Computed values

- Zn₂SnO₄ (P₄₁₂₂) doped with 1.5×10^21 cm^-3 In on Zn sites (6.25% substitution), periodic array of neutral dopants, site beside 6 O, at the undoped r2SCAN lattice, site symmetry 2, no spin-orbit coupling: HSE06 on r2SCAN geometries (remark: not checked against measurements; another form is close in energy, and other methods may prefer it) Fermi level above the conduction band edge 1.435 eV
- bulk BAs (F-43m) in which Ge substitutes for 6.25% of the B (N_Ge = 2.3×10²¹ cm⁻³), periodic array of neutral dopants, at the undoped r2SCAN lattice, no spin-orbit coupling: HSE06 on r2SCAN geometries (remark: not checked against measurements; the Fermi level is uncertain) Fermi level above the conduction band edge 0.453 eV
- S-substituted GaAlAs₂ (P-4m2, 6.25% of the As sublattice, dopant concentration 1.4×10²¹ cm⁻³), ordered alloy, periodic array of neutral dopants, at the undoped r2SCAN lattice, no spin-orbit coupling: TASK on r2SCAN geometries (remark: not checked against measurements; the sampled k-points may miss some valleys) Fermi level above the conduction band edge 0.548 eV
- rutile GeO₂ (P42/mnm) doped with W on 2.08% of the Ge sites (7.5×10²⁰ cm⁻³), periodic array of neutral dopants, at the undoped r2SCAN lattice, site symmetry mmm, no spin-orbit coupling: r2SCAN (remark: not checked against measurements; another form is close in energy, and other methods may prefer it; dopant states pin the Fermi level, so the carrier count is an estimate) Fermi level above the conduction band edge (undoped host with as many electrons in rigid bands) 0.246 eV, density of states at the Fermi level (undoped host with as many electrons in rigid bands) 5.3e+20 per eV per cm³
- anatase TiO2 (I41/amd) with Cl on 0.781% of the O sites (4.6×10²⁰ cm⁻³), periodic array of neutral dopants, at the undoped r2SCAN lattice, site symmetry m, no spin-orbit coupling: TASK on r2SCAN geometries (remark: not checked against measurements; another form is close in energy, and other methods may prefer it) Fermi level above the conduction band edge 0.193 eV
- InP (F-43m) with Zr on 3.12% of the In sites (6.1×10²⁰ cm⁻³), periodic array of neutral dopants, at the undoped r2SCAN+rVV10 lattice, site symmetry -42m, no spin-orbit coupling: r2SCAN (remark: not checked against measurements; another form is close in energy, and other methods may prefer it; dopant states pin the Fermi level, so the carrier count is an estimate) Fermi level above the conduction band edge (undoped host with as many electrons in rigid bands) 0.197 eV, density of states at the Fermi level (undoped host with as many electrons in rigid bands) 1.2e+20 per eV per cm³
- 2H-CdS (P6₃mc) with Cl substituting for 1.39% of the S, 2.8×10²⁰ cm⁻³, periodic array of neutral dopants, at the undoped r2SCAN+rVV10 lattice, no spin-orbit coupling: TASK on r2SCAN geometries (remark: not checked against measurements) Fermi level above the conduction band edge (undoped host with as many electrons in jellium) 0.574 eV
- GaAlAs2 (P-4m2) with Si on 12.5% of the Ga sites (1.4×10²¹ cm⁻³), ordered alloy, periodic array of neutral dopants, at the undoped r2SCAN lattice, no spin-orbit coupling: LAK on r2SCAN geometries (remark: not checked against measurements) Fermi level above the conduction band edge (undoped host with as many electrons in rigid bands) 0.498 eV, density of states at the Fermi level (undoped host with as many electrons in rigid bands) 7.5e+21 per eV per cm³